Calculated properties

1. Ag2Ir2O5 (Cm): r²SCAN formation energy per atom -0.65 eV per atom
2. MgFe5As6 (P2_1/m, no. 11): r²SCAN formation energy per atom -0.08 eV per atom
3. NbFeSi (Pnma): GGA-PBEsol formation energy per atom -0.69 eV per atom
4. Fe2Ga2Ge3 (I4/mmm, no. 139): r²SCAN formation energy per atom 0.26 eV per atom
5. FeCoAl3 (P2/m): r²SCAN formation energy per atom -0.29 eV per atom
6. ScIn3S6 (P2_1/m, no. 11): r2SCAN+rVV10 formation energy per atom -1.10 eV per atom
7. Cu5InO4 (P2_1/c, no. 14): r2SCAN+rVV10 formation energy per atom -0.80 eV per atom
8. NiB8 (P-1): r²SCAN formation energy per atom 0.03 eV per atom
9. SrCdI4 (Cmcm): r2SCAN+rVV10 formation energy per atom -1.27 eV per atom
10. Mg3NiAlMo6N12 (P312, no. 149): r²SCAN formation energy per atom -0.84 eV per atom
11. PbMnZrO5 (R-3, no. 148): r2SCAN+U+rVV10 formation energy per atom -2.43 eV per atom
12. Mn2PtAl (Pnma, no. 62): r²SCAN formation energy per atom -0.64 eV per atom
13. K2NaCr3H12 (C2/c, no. 15): r2SCANh formation energy per atom -0.19 eV per atom
14. Mn2GeO4 (I-42d, no. 122): r²SCAN formation energy per atom -1.90 eV per atom
15. LaTiAs2 (R-3m): r2SCAN+rVV10 formation energy per atom -1.34 eV per atom
16. Ti3RuGa2Ge3 (Amm2, no. 38): r²SCAN formation energy per atom -0.39 eV per atom
17. Sr3AsP (R3c, no. 161): r²SCAN formation energy per atom -1.28 eV per atom
18. Y2Cr3Ge (C2): r²SCAN formation energy per atom -0.13 eV per atom
19. ilmenite-type ZnSnO3: r²SCAN formation energy per atom -1.72 eV per atom
20. NaLiLu2(NO3)8 (P1, no. 1): HSE formation energy per atom -0.93 eV per atom
21. V4ZnSi3 (P-6c2, no. 188): r²SCAN formation energy per atom -0.33 eV per atom
22. Cu2GaO4 (Imma): r2SCAN+U+rVV10 formation energy per atom -1.17 eV per atom
23. CaAuSb (P63mc): r2SCAN+rVV10 formation energy per atom -0.91 eV per atom
24. Co3Al (P4/mmm): r²SCAN formation energy per atom -0.22 eV per atom